Computed values

Within r²SCAN, orthorhombic MgO4RhZn (Imma) is found to have a maximum sphere-projected spin moment of 0.51 μ_B, an average spin splitting in the highest 1 eV of occupied states of 0.038 eV, an avg. spin splitting (CBM to CBM + 1 eV) of 0.005 eV, a maximum current spin polarization of 20 % and an energy of the most stable non-altermagnetic spin configuration with respect to the most stable altermagnetic one of 3.5 meV per magnetic atom.
Within r²SCAN, ErB2C2 (P4/mbm) is found to have an Er 5d orbital occupancy per atom of 1.8, a B 2p orbital occupancy per atom of 2.3, a C 2p orbital occupancy per atom of 3.4 and a DOS-weighted average of E − E_F over occupied C 2p states of -5.71 eV.